At the r2SCAN meta-GGA level, LaSc2Ga4 (100) (Immm) (10.2 Å thick film) shows an electron work function of 3.78 eV.

At the r2SCAN+rVV10 level, RuRh2NiAl4 (110) (P4mm) (10.5 Å thick film) shows an electron work function of 4.91 eV.

At the DFT (PBEsol) level, the (010) surface of LaAsS (Pnma) (9.8 Å film) (remark: doubtful) shows an electron work function of 4.12 eV.

According to r2SCAN+rVV10, VCr3 (001) (Cmcm) (4.0 Å thick film) has an electron work function of 4.74 eV.

According to vdW-DF2, Mg3Au4Zn (110) (P4/mmm) (6.9 Å thick film) has an electron work function of 4.46 eV.

At the DFT (PBEsol) level, RuIrNi2Al4 (11-20) (R-3m) (8.3 Å thick film) shows an electron work function of 4.96 eV.

According to r2SCAN meta-GGA, the (11-20) surface of RhTeS2 (R-3m) (10.6 Å film) has an electron work function of 4.68 eV.

According to r2SCAN+rVV10, YP5 (001) (P2_1/m) (15.5 Å thick film) has an electron work function of 3.90 eV.